First-principles data

WGe2 (I4/mmm, No. 139), (103) facet | r2SCAN+rVV10 | surface energy: 2.06 J/m²